Calculated properties

W4SSe7 (space group P3m1), +3.6% uniaxial strain along [1-100] | TASK | computed energy gap 0.7 eV